Simulation summary

* Y5InN6 in P2/m, +2.4% biaxial strain in the (010) plane: DD-RSH-CAM calculated minimum vertical band gap 1.690 eV
* Ag2InBS4 in I-4: evGW0@PBEsol calculated minimum vertical band gap 2.149 eV
* B2NP in R3m: GFN1-xTB (tight binding) calculated minimum vertical band gap 1.001 eV
* mercury(II) molybdate (HgMoO4) in C2/c: WC calculated minimum vertical band gap 2.158 eV